DFT results

Q: What does rev-vdW-DF2 give for Ru(cyclo[CCHCHCHCHCH])(chd)* → Ru(chd)* + cyclo[CCHCHCHCHCH]* on Ru(0001) (chd: 1,3-cyclohexadiene)?
A: The dTS(Ru-C), breaking bond is 2.95 Å, the TS imaginary mode frequency with a frozen slab (absolute value) is 54 cm⁻¹, the total net Bader charge of the adsorbed species in the TS geometry is -0.33 e and the ZPE correction to the forward barrier is -0.02 eV.